Simulation summary

According to r²SCAN on r²SCAN+rVV10 geometries, a free-standing (100) slab of monoclinic (P21/c) ZrO2 with 4 cation layers (bare) (remark: not checked against measurements) has a surface formation energy (mean of both faces) of 1.72 J/m2, an energy with respect to the bulk monoclinic (P21/c) phase of 745.0 meV per cation and a size of the vacuum-level shift from one face to the other of 0.02 eV.
According to PBEsol on r²SCAN+rVV10 geometries, a free-standing (111) slab of monoclinic (P21/c) HfO2 with 5 cation layers (with 1 HCl taken up on each face per 49 Å² cell) (remark: not checked against measurements) has a surface formation energy (mean of both faces, relative to the crystal and free HCl at 0 K) of 0.79 J/m2, a formation energy relative to monoclinic P21/c bulk and gas-phase HCl at 0 K of 238.6 meV per cation and an adsorption energy per HCl relative to the bare film (negative if favorable) of -1.864 eV.